| formula | case | theory | remark | result |
|---|---|---|---|---|
| bare (100) face of TiN | N atom (bonded to 3 C, and to Ti of the surface) of intact adsorbed NEt3, surface coverage 0.86 nm⁻² | r2SCAN ΔSCF on r2SCAN+rVV10 geometries | its lab check passed, but had no case like this; the hole is probably overscreened in this small cell | core-level N 1s binding energy (from the Fermi level, calibrated to one measured line) 401.03 eV; core-level N 1s binding-energy shift (relative to the substrate's own line) 3.81 eV; final-state (screening) part of the N 1s shift (relative to the substrate's own line) 1.81 eV |
| β-Si3N4(0001) with 6.0 NH2 and 6.0 NH per nm² | surface N atom (bonded to H and Si, and to Ga of the adsorbate; accepting an H bond from N, donating an H bond to N; level with the adsorbate-free surface's top heavy atom) beside the adsorbed product of the step N-H* + GaMe3 → N-GaMe2* + CH4, coverage 0.67 per nm² | PBEsol ΔSCF on r2SCAN+rVV10 geometries | its lab check passed, but had no case like this; the product may have lower forms | core-level N 1s binding energy (from the vacuum level of the adsorbate-free surface, calibrated to one measured line) 401.09 eV; core-level N 1s binding-energy shift (relative to the substrate's own line) 0.54 eV |
| hydroxyl-covered wurtzite-type ZnO(0001) bearing 5.6 bridge-bonded OH groups per square nanometer | N atom (in C6H18N3Zr; bonded to 2 C and Zr) of the adsorbed product of the step O-H* + Zr(NMe2)4 → O-Zr(NMe2)3* + HNMe2, surface coverage 0.92 nm⁻² | PBEsol ΔSCF on r2SCAN+rVV10 geometries | its lab check passed, but had no case like this; the slab has an unscreened polarization field; the slab's own field lowers the top's lines by roughly 0.2 eV against the substrate's; the product may have lower forms | core-level N 1s binding energy (from the vacuum level of the adsorbate-free surface, calibrated to one measured line) 401.25 eV |
| amorphous HfO₂ with 6.7 OH groups/nm² | N atom (in C8H25HfN4; bonded to 2 C and Hf; one of 2 alike) of reacted Hf(NMe2)4 (turned into C8H25HfN4 (with H from the slab, on Hf and O)), surface coverage 0.84 nm⁻² | HSE06 ΔSCF on r2SCAN+rVV10 geometries | its lab check passed, but had no case like this; one small patch, and a learned potential made the glass; other products may be lower | core-level N 1s binding energy (from the vacuum level of the adsorbate-free surface, calibrated to one measured line) 402.40 eV |
| amorphous SiO₂ after drying, with 1.4 free OH/nm² and exposed, strained Si centers | N atom (bonded to 2 C and Si, and to Si of the surface) of intact adsorbed trimethyl(pyrrolidino)silane, surface coverage 0.69 nm⁻² | r2SCAN ΔSCF on r2SCAN+rVV10 geometries | its lab check passed, but had no case like this; one small patch, and a learned potential made the glass; the surface is metastable, as it has a lower form | core-level N 1s binding energy (from the vacuum level of the adsorbate-free surface, calibrated to one measured line) 405.90 eV |
| amorphous Si2N2O with 1.7 NH2, 3.4 OH and 3.4 NH per nm² | surface N atom (bonded to 2 H and 2 Si; donating an H bond to Cl, donating an H bond to N; 2.1 Å below the adsorbate-free surface's top heavy atom) beside reacted HCl (split into Cl (with no bond to the surface) and H (on N)), surface coverage 0.85 nm⁻² | r2SCAN ΔSCF on r2SCAN+rVV10 geometries | its lab check passed, but had no case like this; one small patch, and a learned potential made the glass; the surface is metastable, as it has a lower form; other products may be lower | core-level N 1s binding energy (from the vacuum level of the adsorbate-free surface, calibrated to one measured line) 404.15 eV; core-level N 1s binding-energy shift (relative to the substrate's own line) 1.95 eV; initial-state part of the N 1s shift (relative to the substrate's own line) 1.55 eV; final-state (screening) part of the N 1s shift (relative to the substrate's own line) 0.40 eV |
| gaseous bis(tert-butylimido)bis(dimethylamido)tungsten (W(NtBu)2(NMe2)2) | N atom (bonded to C and W; one of 2 alike), isolated molecule | PBEsol ΔSCF on r2SCAN+rVV10 geometries | its lab check passed, but lacked some of these elements | core-level N 1s binding energy (from the vacuum level, calibrated to one measured line) 402.28 eV; core-level N 1s binding-energy shift (relative to N bonded to 3 H in gaseous NH3) -3.24 eV |
| AlN(10-10), with one NH2 on each top Al and one H on each top N | surface N atom (bonded to 4 Al; 2.7 Å below the surface's top heavy atom; one of 6 alike) | HSE06 ΔSCF on r2SCAN+rVV10 geometries | its lab check passed, but had no case like this | core-level N 1s binding energy (from the vacuum level, calibrated to one measured line) 400.97 eV; core-level N 1s binding-energy shift (relative to the substrate's own line) 0.03 eV |
| bare RuAl(110) | N atom (in C6H18N3Sn; bonded to 2 C and Sn; one of 2 alike) of reacted Sn(NMe2)4 (split into C6H18N3Sn (on Al and Ru) and C2H6N (on Al and Ru)), coverage 1.00 per nm² | r2SCAN ΔSCF on r2SCAN+rVV10 geometries | its lab check passed, but had no case like this; other products may be lower | core-level N 1s binding energy (from the Fermi level, calibrated to one measured line) 397.62 eV |
| CoSi₂(111) (bare, Si-Co-Si termination) | N atom (bonded to 2 C and Sn, and to Si of the surface; N-C 1.46 to 1.47 Å, N-Sn 2.46 Å, N-surface Si 1.86 Å; one of 2 alike) of intact adsorbed Sn(NMe2)4, surface coverage 0.91 nm⁻² | r2SCAN ΔSCF on r2SCAN+rVV10 geometries | its lab check passed, but had no case like this; partly dissociated, with a bond stretched by over 18%; at best metastable, as a reacted form is lower | core-level N 1s binding energy (from the Fermi level, calibrated to one measured line) 398.51 eV |
| Mo(110), with half a layer of O in threefold hollows (2×1) | N atom (in C2H6N; bonded to 2 C, and to 2 Mo of the surface) of the adsorbed product of the step SiMe3(NMe2) → SiMe3* + NMe2*, coverage 0.89 per nm² | RPBE ΔSCF on r2SCAN+rVV10 geometries | its lab check passed, but had no case like this; the product may have lower forms | core-level N 1s binding energy (from the Fermi level, calibrated to one measured line) 398.28 eV |
| amorphous Al₂O₃ with 7.2 OH groups/nm² | N atom (bonded to 2 C and Si, and to Al of the surface) of intact adsorbed SiH(NMe2)3, surface coverage 0.90 nm⁻² | HSE06 ΔSCF on r2SCAN+rVV10 geometries | its lab check passed, but had no case like this; one small patch, and a learned potential made the glass; the surface is metastable, as it has a lower form | core-level N 1s binding energy (from the vacuum level of the adsorbate-free surface, calibrated to one measured line) 405.06 eV |